{"compound": "cubic Pd-Al compound Pd3Al", "space_group": "Pm-3m", "system": "on the lattice of Pd3In", "method": "mBEEF", "density of states N(E) averaged over approximately E_F ± 0.2 eV [states/eV per atom]": 0.839, "mean Fermi velocity ⟨v_F⟩ [10⁵ m/s]": 3.366}
{"compound": "trigonal Ba-Al-Au compound Ba2AlAu", "space_group": "P3m1", "method": "MACE-MPA-0 (machine-learned potential)", "Hill shear modulus [GPa]": 5.65, "VRH Young's modulus [GPa]": 14.61, "elastic tensor component C11 [GPa]": 23.56, "elastic tensor component C12 [GPa]": 10.03, "elastic tensor component C13 [GPa]": 3.53, "elastic tensor component C33 [GPa]": 24.83}